crystal, symmetry, system, theory, remark, result
InGaZnO4, P2/m, "Hg on Ga's site, with its cations ordered, net spin 1 μB at charge 0 and 0 μB at charge -1", DD-r²SCAN, -, configuration coordinate displacement ΔQ for the 0/-1 transition 2.26 amu^½ Å; largest shift in atomic position between the relaxed 0 and -1 charge states 0.17 Å
amorphous Al2O3 surface with an OH density of 7.2 nm⁻², -, "reaction O-H* + MoCl5 → O-MoCl4* + HCl at a full inhibitor layer of hexafluoroacetylacetone (enol) (bound by Hhfac + OH* → C5HO2F6* + H2O; 2.7 per nm²), supercell area 1.11 nm², p_gas = 10 Pa", transition-state theory on HSE06-D3(BJ)//r²SCAN+rVV10, not checked against measurements; one patch of a glass that a learned potential made; the slab has a lower form; with estimated vibrations, "activation energy for reaction out of the adsorbed state from the Arrhenius equation at 400 °C 2.39 eV; log10 of the surface reaction rate constant relative to the adsorbed state, k in s⁻¹, T = 400 °C -7.6; log10 of the reverse rate constant in s⁻¹ at 400 °C 9.3; log10 of the probability of reaction per gas-surface collision at 400 °C -21.8"
As2Se3 (amorphous), -, "reaction As-Se + H2O → As-OH + H-Se of one molecule with one As-Se bond, one typical bond, r = 2.43 Å, θ(As–Se–As) = 98°, nearest neighbors of attacked As: 3 Se, of leaving Se: 2 As", PBE0-D3(BJ) on r²SCAN+rVV10 geometries, not checked against measurements; a learned potential made the glass, energy of the molecular precursor state relative to the gas-phase molecule plus the empty glass -0.25 eV
the aqueous cleavage of the Si-O bond of Si(CH3)3-OSi(OH)3 (a cluster model of a silylated oxide or low-k film) by HF with H3PO4, -, "3 further explicit waters, etchant at 1 mol/L, its parts already together, direct path with no adduct", B3LYP-D4/C-PCM, this method missed its lab check, Gibbs free energy increase at 25 °C between the two points that define the ωB97M-V barrier 97.6 kJ/mol
non-crystalline In–Ga–Zn oxide with [In]:[Ga]:[Zn] = 2:1:1, -, "Ga atom (bonded to 4 O; 3.93 Å from the defect) at an O vacancy (charge +2; the missing O was bonded to 4 In; nearest metals In at 2.1 Å, In at 2.2 Å, In at 2.6 Å, In at 2.9 Å and In at 3.5 Å)", HSE06 on r²SCAN geometries, such values missed their lab check; a learned potential made the glass, nuclear quadrupole coupling constant C_Q of ⁷¹Ga -6.6 MHz
non-crystalline In–Ga–Zn oxide with [In]:[Ga]:[Zn] = 4:1:1, -, "12 Ga atoms, sample 3, generated by quenching, no defect introduced", HSE06 on r²SCAN geometries, such values missed their lab check; a learned potential made the glass, absolute gallium-71 quadrupolar coupling C_Q averaged over all gallium atoms 14.1 MHz; mean absolute ⁷¹Ga C_Q of the 7 GaO4 sites 16.4 MHz; mean absolute ⁷¹Ga C_Q of the 4 GaO5 sites 11.6 MHz
a shorted capacitor of wurtzite Al0.67Sc0.33N (0001) between Pt(110) electrodes, -, "8 cation planes thick, ordered alloy with zigzag chains of the rarer cation, fcc Pt strained to fit the film, abrupt single-domain model", LDA on r²SCAN+rVV10 geometries, not checked against measurements; the electrode is strained by up to 6.5%, normal component of the electric field within the film (negative if directed against the polarisation) -0.9 MV/cm
non-crystalline In–Ga–Zn oxide with [In]:[Ga]:[Zn] = 2:1:3, -, "In atom (with a share of the trapped electrons; neighbours O at 2.07, 2.19, 2.24 and 2.34 Å; nearest metal In at 2.98 Å; 3.42 Å from the defect) at an O vacancy holding one H (charge -1; as H on metal; the missing O was bonded to 2 In and 1 Zn; nearest metals Zn at 1.8 Å, In at 2.1 Å, In at 2.3 Å, In at 3.3 Å and In at 3.4 Å)", r²SCAN, "such values missed their lab check, which had only other elements; a learned potential made the glass; metals trap two of the electrons, and in HSE06 such forms are almost never as stable as charge +1; includes a lasting rearrangement of the glass; the sign means little, as η is near 1", C_Q (e²qQ/h) of ¹¹⁵In -220 MHz; asymmetry η_Q of the quadrupole coupling tensor 0.88
Cu2O(100) with 5.6 bridging OH/nm² (model of native copper oxide), -, "reaction C3H9OSi* + H2O → C3H10OSi + OH* at a full inhibitor layer of (dimethylamino)trimethylsilane (bound by SiMe3(NMe2) + H* → SiC3H9* + C2H7N; 2.8 per nm²), supercell area 1.43 nm², p_gas = 10 Pa", transition-state theory on HSE06-D3(BJ)//r²SCAN+rVV10, r2SCAN+rVV10 missed its lab check on layers' densities and losses; no saddle was found, "log10 of the net turnover frequency in s⁻¹ at 150 °C, neglecting competing reactions -8.2; log10 of the net turnover frequency in s⁻¹ at 250 °C, neglecting competing reactions -6.2; log10 of the net turnover frequency in s⁻¹ at 350 °C, neglecting competing reactions -4.8; log10 of the net turnover frequency in s⁻¹ at 450 °C, neglecting competing reactions -3.8"
amorphous SiO2 on β-Ga2O3(010), -, O atom (bonded to 3 Ga at 1.79 to 1.94 Å; 1.0 Å into the β-Ga2O3 from the interface) in a stack, HSE06, one small model of the interface, ground-state IAO charge of O -0.78 e
"TiN(111), with a full layer of NH in the places of the next N", -, "reaction N-H* + HfCl4 → N-HfCl3* + HCl, 0.93 nm² cell", optB88-vdW//r²SCAN+rVV10, not checked against measurements, ΔE_r for forming the adsorbed products from the non-interacting reactants -1.57 eV; ΔE_rxn (separated reactants → separated products) -1.11 eV; desorption energy of the gaseous by-product 0.46 eV
bare Ir(111), -, "reaction MoOCl4 → MoOCl3* + Cl* (dissociative adsorption), 1.02 nm² cell", rev-vdW-DF2//r²SCAN+rVV10, r2SCAN+rVV10 missed its lab check on barriers; a higher saddle may lie on the way; a lower path may exist; the saddle covers only a later part of the step, "activation energy from the start of the reaction path 0.04 eV; ΔE‡ measured from the infinitely separated reactants -2.73 eV; E_a,rev 0.34 eV"